Calculated properties

Formula, Case, Method, Remark, Energy barrier from the adsorbed reactants to the transition state [eV], Transition-state energy relative to the separated reactants [eV], Back-reaction barrier [eV], Overall barrier height (largest energy of any state relative to any preceding state) [eV]
hydroxylated (101) face of α-cristobalite (SiO2) bearing 4.9 Q³ silanols per nm², "etch step (*O)3Si(SH) + HF(g) → (*O)2SiF(SH) + *OH (HF breaking the Si-O back bond), 1.63 nm² slab model", HSE06-D3(BJ)//r2SCAN+rVV10, r2SCAN+rVV10 missed its lab check on barriers, 1.41, 0.88, 0.25, 1.41